DFT results

According to r2SCAN+D3(BJ), ZrTaNbMoS8 (Pm, #6) (m/n superlattice, m = 2, n = 2) has an atomic volume of 19.8 Å³ per atom.
According to PET-OMat-S (machine-learned potential), Ga2GeTe (R-3m, #166) has an atomic volume of 22.5 Å³ per atom.
At the SevenNet-0 (machine-learned potential) level, CaMgPN3 (Cm) (1 + 1 superlattice) shows an atomic volume of 12.7 Å³ per atom.
According to rVV10, the tantalum tungsten sulfide TaWS4 (R3m, #160) (m/n superlattice, m = 1, n = 1) has an atomic volume of 19.2 Å³ per atom.
At the rVV10 level, ordered Zr0.5Ti0.5S0.5Se1.5 (Cm, #8) shows an atomic volume of 23.7 Å³ per atom.
According to r2SCAN, MoWBC2 (Imm2, #44) (m/n superlattice, m = 3, n = 3) has an atomic volume of 9.3 Å³ per atom.
According to LDA, CaGeN (P4/nmm, #129) has an atomic volume of 15.1 Å³ per atom.
According to r2SCAN, the lanthanum zirconium cobalt germanide LaZrCo2Ge2 (P-3m1, #164) has an atomic volume of 18.4 Å³ per atom.